Simulation summary

At the r2SCAN meta-GGA level, a Ga atom (bonded to 6 O; 4.00 Å from the defect) at interstitial H (charge -1; as a hydroxyl; nearest metals Ga at 2.4 Å, Ga at 2.6 Å, Zn at 2.7 Å, Ga at 2.8 Å and In at 3.0 Å) in amorphous indium gallium zinc oxide with an atomic ratio of In:Ga:Zn = 1:4:1 (remark: not checked against measurements; a learned potential made the glass; it may ionize in a larger cell; metals trap two of the electrons, and in HSE06 such forms are almost never as stable as charge +1; without the cell's charged background, about 0.2 eV higher per unit of positive charge; with the core hole its sign may differ) shows an initial-state Ga 1s binding-energy shift (relative to its element's mean in the defect-free film) of 0.30 eV and an initial-state Ga 1s binding-energy shift (relative to the same atom without the defect) of -0.05 eV.

At the r2SCAN meta-GGA level, a Ga atom (bonded to 4 O; 3.56 Å from the defect) at interstitial H (charge -1; as H on metal; nearest metals Ga at 1.9 Å, In at 1.9 Å, Ga at 3.0 Å, Ga at 3.2 Å and Ga at 3.5 Å) in indium gallium oxide (amorphous, 1 In per 5 Ga) (remark: not checked against measurements; a learned potential made the glass; usually not the lowest form at this charge; without the cell's charged background, about 0.2 eV higher per unit of positive charge; with the core hole its sign may differ) shows an initial-state Ga 1s binding-energy shift (relative to its element's mean in the defect-free film) of -0.15 eV and an initial-state Ga 1s binding-energy shift (relative to the same atom without the defect) of 0.06 eV.

According to r2SCAN meta-GGA, a Ga atom (bonded to 6 O; 3.72 Å from the defect) at an O vacancy with one H 3.3 Å away (charge -1; as H on metal; the missing O was bonded to 1 In and 2 Ga; the metals nearest to the vacant site are In at 1.5 Å, Ga at 1.7 Å, Ga at 2.7 Å, Ga at 3.5 Å and In at 3.7 Å) in indium gallium oxide (amorphous, 1 In per 1 Ga) (remark: not checked against measurements; a learned potential made the glass; metals trap two of the electrons, and in HSE06 such forms are almost never as stable as charge +1; without the cell's charged background, about 0.2 eV higher per unit of positive charge; with the core hole its sign may differ) has an initial-state Ga 1s binding-energy shift (relative to its element's mean in the defect-free film) of -0.10 eV and an initial-state Ga 1s binding-energy shift (relative to the same atom without the defect) of 0.18 eV.

According to r2SCAN meta-GGA, a Ga atom (bonded to 4 O; to 5 O without the defect; 3.49 Å from the defect) at an O vacancy (charge +2; the missing O was bonded to 2 Ga and 1 Zn; nearest metals Zn at 1.8 Å, Ga at 2.1 Å, Ga at 2.6 Å, Zn at 3.0 Å and Ga at 3.3 Å) in amorphous Ga-Zn oxide (Ga:Zn = 2:1) (remark: not checked against measurements; a learned potential made the glass; without the cell's charged background, about 0.2 eV higher per unit of positive charge; with the core hole its sign may differ) has an initial-state Ga 1s binding-energy shift (relative to its element's mean in the defect-free film) of 0.17 eV and an initial-state Ga 1s binding-energy shift (relative to the same atom without the defect) of -0.29 eV.

At the r2SCAN meta-GGA level, a Ga atom (bonded to 5 O; 3.79 Å from the defect) at an O vacancy (charge +2; the missing O was bonded to 4 In; nearest metals In at 2.2 Å, In at 2.4 Å, In at 2.5 Å, In at 2.5 Å and In at 3.0 Å) in amorphous In-Ga-Zn oxide (In:Ga:Zn = 3:2:1) (remark: not checked against measurements; a learned potential made the glass; without the cell's charged background, about 0.2 eV higher per unit of positive charge; with the core hole its sign may differ) shows an initial-state Ga 1s binding-energy shift (relative to its element's mean in the defect-free film) of -0.21 eV and an initial-state Ga 1s binding-energy shift (relative to the same atom without the defect) of -0.03 eV.

At the r2SCAN meta-GGA level, a Ga atom (bonded to 4 O; 2.82 Å from the defect) at interstitial H (charge -1; as H on metal; nearest metals Ga at 1.5 Å, Zn at 2.1 Å, Ga at 2.5 Å, Ga at 2.8 Å and Ga at 2.9 Å) in gallium zinc oxide (amorphous, 5 Ga per 1 Zn) (remark: not checked against measurements; a learned potential made the glass; usually not the lowest form at this charge; without the cell's charged background, about 0.2 eV higher per unit of positive charge; with the core hole its sign may differ) shows an initial-state Ga 1s binding-energy shift (relative to its element's mean in the defect-free film) of -0.34 eV and an initial-state Ga 1s binding-energy shift (relative to the same atom without the defect) of 0.10 eV.

According to r2SCAN meta-GGA, a Ga atom (bonded to 4 O; 3.41 Å from the defect) at an O vacancy holding two H (charge 0; as two H on metals; the missing O was bonded to 3 In and 1 Zn; nearest metals Zn at 2.3 Å, In at 2.3 Å, In at 2.4 Å, In at 2.5 Å and In at 3.0 Å) in amorphous In-Ga-Zn oxide (In:Ga:Zn = 1:3:6) (remark: not checked against measurements; a learned potential made the glass; with the core hole its sign may differ) has an initial-state Ga 1s binding-energy shift (relative to its element's mean in the defect-free film) of 0.16 eV and an initial-state Ga 1s binding-energy shift (relative to the same atom without the defect) of 0.00 eV.

At the r2SCAN meta-GGA level, a Ga atom (bonded to 4 O; 3.09 Å from the defect) at interstitial H (charge +1; as a hydroxyl; nearest metals Zn at 2.4 Å, Zn at 2.5 Å, Zn at 2.7 Å, Zn at 2.8 Å and Ga at 3.1 Å) in amorphous In-Ga-Zn oxide (In:Ga:Zn = 3:1:2) (remark: not checked against measurements; a learned potential made the glass; without the cell's charged background, about 0.2 eV higher per unit of positive charge; with the core hole its sign may differ) shows an initial-state Ga 1s binding-energy shift (relative to its element's mean in the defect-free film) of 0.11 eV and an initial-state Ga 1s binding-energy shift (relative to the same atom without the defect) of 0.09 eV.

At the r2SCAN meta-GGA level, a Ga atom (with a share of the trapped electrons; neighbours O at 1.86, 1.93 and 2.12 Å; nearest metal In at 2.74 Å; 1.73 Å from the defect) at an O vacancy holding one H (charge -1; as H on metal; the missing O was bonded to 1 In and 2 Ga; nearest metals Ga at 1.7 Å, Ga at 1.9 Å, In at 2.2 Å, In at 3.2 Å and Ga at 3.5 Å) in indium gallium oxide (amorphous, 1 In per 2 Ga) (remark: not checked against measurements; a learned potential made the glass; the structure isn't a minimum in HSE06; metals trap two of the electrons, and in HSE06 such forms are almost never as stable as charge +1; without the cell's charged background, about 0.2 eV higher per unit of positive charge; with the core hole its sign may differ) shows an initial-state Ga 1s binding-energy shift (relative to its element's mean in the defect-free film) of 0.29 eV and an initial-state Ga 1s binding-energy shift (relative to the same atom without the defect) of 0.18 eV.

At the r2SCAN meta-GGA level, a Ga atom (bonded to 4 O and 1 H; to 4 O without the defect; 1.92 Å from the defect) at an O vacancy holding two H (charge +2; as one H on metal and a hydroxyl; the missing O was bonded to 2 Ga and 1 Zn; nearest metals Ga at 1.9 Å, Ga at 1.9 Å, Ga at 2.9 Å, Zn at 3.0 Å and Zn at 3.3 Å) in gallium zinc oxide (amorphous, 1 Ga per 2 Zn) (remark: not checked against measurements; a learned potential made the glass; without the cell's charged background, about 0.2 eV higher per unit of positive charge; with the core hole its sign may differ) shows an initial-state Ga 1s binding-energy shift (relative to its element's mean in the defect-free film) of 0.79 eV and an initial-state Ga 1s binding-energy shift (relative to the same atom without the defect) of 0.31 eV.

At the r2SCAN meta-GGA level, a Ga atom (bonded to 4 O; 3.81 Å from the defect) at an O vacancy holding one H (charge +1; as H on metal; the missing O was bonded to 2 Ga and 1 Zn; nearest metals Ga at 1.7 Å, Zn at 2.2 Å, Ga at 2.2 Å, Zn at 2.8 Å and Ga at 3.2 Å) in amorphous indium gallium zinc oxide with an atomic ratio of In:Ga:Zn = 2:3:1 (remark: not checked against measurements; a learned potential made the glass; includes a lasting rearrangement of the glass; without the cell's charged background, about 0.2 eV higher per unit of positive charge; with the core hole its sign may differ) shows an initial-state Ga 1s binding-energy shift (relative to its element's mean in the defect-free film) of 0.05 eV and an initial-state Ga 1s binding-energy shift (relative to the same atom without the defect) of 0.12 eV.

At the r2SCAN meta-GGA level, a Ga atom (bonded to 5 O; 3.98 Å from the defect) at an O vacancy with two H 2.2 and 4.7 Å away (charge +2; as one H on metal and a hydroxyl; the missing O was bonded to 2 In, 1 Ga and 1 Zn; the metals nearest to the vacant site are Zn at 2.0 Å, Ga at 2.1 Å, In at 2.5 Å, In at 2.9 Å and Ga at 3.2 Å) in amorphous indium gallium zinc oxide with an atomic ratio of In:Ga:Zn = 1:2:1 (remark: not checked against measurements; a learned potential made the glass; without the cell's charged background, about 0.2 eV higher per unit of positive charge; with the core hole its sign may differ) shows an initial-state Ga 1s binding-energy shift (relative to its element's mean in the defect-free film) of 0.16 eV and an initial-state Ga 1s binding-energy shift (relative to the same atom without the defect) of 0.15 eV.